1. monoclinic C₁₂H₁₀O₁₂Pb₃ (No. 15): HSE06 calculated monolayer bandgap Eg 5.33 eV
2. monoclinic NaCaSiO₃(OH) (No. 4), Va_H defect, in the growth that favours it most: r²SCAN with HSE06 band edges defect formation energy at the valence band maximum (q = +1) 0.58 eV, defect formation energy at the valence band maximum (q = 0) 1.48 eV, defect formation energy at the valence band maximum (q = -1) 3.03 eV
3. orthorhombic ScPtZn (No. 63), dilute limit of Al doping: r2SCAN (remark: it replaces Zn) ΔH_soln (at solute saturation) 0.20 eV, volume change of the host lattice 0.9 Å³ per solute atom
4. orthorhombic LiLa₂HO₃ (No. 71), (011) facet, LiH termination above O and, on the other side, O termination above La: r2SCAN average surface energy of the two slab faces 0.88 J/m2, half the trace of the mean surface stress tensor (tensile positive) -0.1 N/m
5. β-AgVO3 (Cm), F on O's site, site 2a at 0.29 0 0.62: r²SCAN with HSE06 band edges (remark: further charges may be stable) number of unpaired spins in charge state +1 0.00, number of unpaired spins in charge state 0 1
6. BiMg2MnO6 (R3), (2-1-13) surface, ending in Bi over 2 O, from the bulk band edges: HSE06 electron affinity (EA) 3.86 eV
7. Ta2W2O11 (R-3m), neutral W vacancy, W-rich: r²SCAN+rVV10 change in total magnetic moment 0.0 μ_B
8. polar orthorhombic hafnium dioxide, tin diffusing interstitially, neutral charge state: HSE06 migration barrier Em in the [1 0 0] direction 1.54 eV
9. cubic SrMn₇O₁₂ (No. 204), (211) facet, O termination above SrMn (out of SrMn₃), O, O and O: r2SCAN work function Φ 4.28 eV
10. RbSbS2 (P-1), Te on Sb's site, site 2i at 0.28 0.99 0.59: HSE06 (+/-) level relative to the valence band maximum 1.43 eV, (+/-) level's depth below the conduction band minimum 1.26 eV
11. γ-BiBO, Va_Bi defect: r²SCAN with HSE06 band edges number of unpaired spins in charge state -2 1, number of unpaired spins in charge state -3 0.00
12. orthorhombic Ag₂ZnI₄ (silver tetraiodozincate) (No. 31), (010) facet, Ag₂I₂ termination above Zn, from the bulk band edges: HSE06 electron affinity (EA) 3.49 eV
13. tetragonal ordered Mg₀.₂₅Cd₀.₇₅Te (No. 121), Mg_Cd defect, site 2b at 0 0 0.5, in the growth that favours it most: r²SCAN+rVV10 with HSE06 band edges defect formation enthalpy with the Fermi energy at midgap -0.01 eV
14. rhombohedral Cs₂NaAl₃F₁₂ (No. 166), (01-12) facet, 2 F termination above F and, on the other side, Cs termination above 2 F: r2SCAN average surface energy of the two slab faces 0.58 J/m2, filled surface-state level above Ev 0.60 eV, half the trace of the mean surface stress tensor (tensile positive) 0.2 N/m
15. wurtzite zinc(II) oxide, (Mg_Zn–Liᵢ) defect complex: HSE06 complex binding energy (positive if bound) for EF at the VBM 0.01 eV, complex binding energy (positive if bound) for EF at midgap 0.01 eV, complex binding energy (positive if bound) for EF at the CBM 0.01 eV, complex binding energy (positive if bound) for neutral pair from neutral constituents 0.01 eV
16. tetragonal CuMgZnF₆ (No. 102), (101) facet, F termination above Zn, F and F, from the bulk band edges: HSE06 ionisation energy 8.74 eV
17. monoclinic CaTe₂O₅ (No. 14): r²SCAN with HSE06 band edges p-type doping limit above the VBM 1.41 eV, n-type doping limit below the CBM 1.31 eV
18. monoclinic ordered SrSe₀.₂S₀.₈ (No. 12), Va_Se defect: r²SCAN+rVV10 with HSE06 band edges (remark: further charges may be stable) full width at half maximum of the emission band at 300 K for electron capture at charge +2 0.40 eV
19. cubic FeN (iron mononitride) (No. 216), (331) facet, a half-occupied layer of Fe termination above a half-occupied layer of N and Fe: r2SCAN work function Φ 4.18 eV
20. Cu2MgSiSe4 (Pmn21), P on Si's site, in the growth that favours it most: r²SCAN with HSE06 band edges defect formation energy at the valence band maximum (q = +1) 0.95 eV, defect formation energy at the valence band maximum (q = 0) 2.02 eV, defect formation energy at the valence band maximum (q = -1) 3.51 eV
21. trigonal Ca₃Cu₂Zn₂P₄ (No. 164), (10-11) facet, Ca (out of CaP) termination above Cu, P (out of CaP) and P: r2SCAN surface energy γ 1.12 J/m2
22. cubic DyPtSb (No. 216), Te_Sb defect: HSE06 (remark: 4f levels left out) (+/0) level relative to the valence band maximum 0.77 eV, (+/0) level's depth below the conduction band minimum 0.00 eV
23. monoclinic Li₂SnSe₃ (No. 9), Sb_Sn defect: r²SCAN+rVV10 with HSE06 band edges (+/0) level relative to the valence band maximum 1.06 eV, (+/0) level's depth below the conduction band minimum 1.14 eV, (0/-) level relative to the valence band maximum 1.57 eV, (0/-) level's depth below the conduction band minimum 0.64 eV
24. monoclinic Ba₂CaMgAl₂F₁₄ (No. 15), (310) facet, a half-occupied layer of F termination above 3 F, a half-occupied layer of F and 2 F, from the bulk band edges: HSE06 ionisation energy 10.43 eV